First-principles data

r2SCAN+SOC gives the tetragonal MgZr2In (100) surface [No. 139] (8.7 Å thin film) an electronic density of states near the Fermi level (within about 0.2 eV) of 0.986 states/eV per atom.
rVV10 predicts that trigonal Nb2VS6 [No. 162] has a theoretical bandgap of 0.00 eV.
LDA predicts that TiNbWAl [F-43m] (remark: doubtful: it includes the strain energy of another functional's geometry) has a ΔEf of -0.18 eV/atom.
r2SCAN+rVV10 predicts that a neutral H interstitial in Nb6Mo5Mn [Immm] (24-atom cell, from the pure elements) has an E_form of -0.22 eV.
BEEF-vdW gives a neutral Cu antisite on the Ag site (site 1 of 3) in tetragonal Ag3CuIn8 [No. 89] (24-atom simulation cell, with respect to the elemental phases) (remark: doubtful: it includes the strain energy of another functional's geometry) an E_form of -0.21 eV.
r²SCAN gives monoclinic NiAgRuCu2Al5 [No. 8] (remark: doubtful: the cell and its end members may not have kept one structure) an enthalpy of mixing ΔH_mix from the Cm end members NiAg2Cu2Al5 and NiRu2Cu2Al5 of -9.984 meV/atom.
SOGGA predicts that the hexagonal YPtSn (10-10) surface [No. 189] (12.9 Å thin film) (remark: doubtful: it includes the strain energy of another functional's geometry) has a surface energy of 1.53 J/m^2.
r²SCAN predicts that the (11-20) surface of Nb4W2Mo3 [P-3m1] (6.8 Å film) has an electronic density of states near the Fermi level (within about 0.2 eV) of 1.002 states/eV per atom.
HSE06 gives a substitutional Pb impurity at the Ca site (6-fold site) in double perovskite tricalcium tellurate (1/12 substitution) a length of lattice vector a of 5.590 Å, a cell parameter along the b axis of 5.860 Å, a c of 9.807 Å, a mean distance between the dopant and its 6 nearest neighbours of 2.458 Å and a relative change in mean atomic volume of 2.197 %.
PET-OMat-S (machine-learned potential) predicts that Pb substituting for Bi (next to 4 Se and 2 Te) in Bi3TeSe3 [P21/m] (1 in 12) has a ΔE_sub of -0.50 eV.
r²SCAN gives a neutral Ba vacancy (site 1 of 2) in Ba2RuAlO6 [R-3m] (40-atom cell, from the pure elements) (remark: not the ground state) an E_form of 8.82 eV.
SevenNet-0 (machine-learned potential) gives a substitutional As impurity at the Te site (site 2 of 3) in orthorhombic Zn3SeTe2 [No. 25] (1/8 substitution) a ΔE_sub of 0.85 eV.
r2SCAN+rVV10 predicts that TiMoS2Se2 [Pm] has a length of lattice vector a of 5.737 Å, a cell parameter along the b axis of 3.315 Å, a c of 12.65 Å and a conventional unit cell angle β of 90.66 °.
rVV10 gives monoclinic Mg2MnCl6 [No. 12] (remark: doubtful) an orientationally averaged effective hole mass (harmonic average) of 1.553 mₑ.
LDA predicts that a neutral Ga antisite on the Al site (site 1 of 2) in trigonal GaAl5P6 [No. 157] (36-atom simulation cell, with respect to the elemental phases) (remark: doubtful: it includes the strain energy of another functional's geometry) has an E_form of 0.47 eV.
r2SCAN+D4 gives trigonal BaTlAs [No. 156] a theoretical bandgap of 1.25 eV.
MACE-MPA-0 (machine-learned potential) gives a neutral W vacancy defect (site 2 of 2) in trigonal Ti2TaW2N5 [No. 156] (40-atom simulation cell, with respect to the elemental phases) an E_form of 0.42 eV.
PBEsol predicts that the tetragonal Sc4ZrPd5 (110) surface [No. 123] (4.6 Å thin film) has an electron work function of 3.47 eV.
HSE06 predicts that the tetragonal Sc4Zr5 (110) surface [No. 139] (20.2 Å thin film) (remark: doubtful: it includes the strain energy of another functional's geometry) has a surface energy of 1.13 J/m^2.
PBEsol gives the tetragonal V8W (100) surface [No. 139] (8.9 Å thin film) an electron work function of 3.87 eV.
v2-sregTM predicts that Ba3CaSn2O9 [P-3m1] has an electronic density of states near the Fermi level (within about 0.4 eV) of 0.818 states/eV per atom.
PBEsol predicts that tetragonal stannic sulfide [No. 141] has a theoretical largest gap near EF of 1.061 eV and a theoretical gap between the highest occupied and lowest unoccupied levels of 1.061 eV. Experimentally, SnS2 (P-3m1) has a band gap of 2.28 eV (single crystal, p-type, halogen-free vapor transport, 5% excess sulfur).
r²SCAN predicts that the monoclinic Pt5Ni7 (001) surface [No. 12] (16.4 Å thin film) (remark: doubtful) has a surface energy of 2.37 J/m^2.
HSE06 predicts that a substitutional Ge impurity at the Zn site in hexagonal zinc telluride [No. 186] (1/18 substitution) (remark: doubtful: it includes the strain energy of another functional's geometry) has a ΔE_sub of 2.06 eV.